crystal & space group & theory & K_0 [GPa] \\
\hline
GaCo3Ta3SiAs & C2221, orthorhombic & r2SCAN meta-GGA & 207 \\
TiTl2O3 & Pnma, orthorhombic & r2SCAN+rVV10 & 34 \\
CoCeSi & Pnma, orthorhombic & r2SCAN meta-GGA & 98 \\
ThAgAsO & P4/nmm & r2SCAN meta-GGA & 117 \\
HgAgSI & P212121, orthorhombic & r2SCAN+rVV10 & 27 \\
Sn4Cu4Sc3Na2 & R-3m, rhombohedral & r2SCAN+rVV10 & 56 \\
Ti3FeMg2N6 & P21/m, monoclinic & r2SCAN meta-GGA & 226 \\
Ga7Ge9Te8 & R3m, rhombohedral & DFT-LDA & 36 \\
Ti3AlO8 & P-4m2, tetragonal & r2SCAN+U & 191 \\
NiCo8LaSi4 & I4/mcm, tetragonal & r2SCAN meta-GGA & 191 \\
AlRe2Mo & Fm-3m, cubic & r2SCAN meta-GGA & 288 \\
Sc8Hf2N9 & P-1 & r2SCAN meta-GGA & 202 \\
Hf5N6 & P-3m1, trigonal & r2SCAN meta-GGA & 240 \\
MgPtO2(OH)2 & P63/m & r2SCAN meta-GGA & 56 \\
ZnBa2P2 & Ibam, orthorhombic & r2SCAN meta-GGA & 44 \\
Al2TeO6 & P321, trigonal & r2SCAN meta-GGA & 212 \\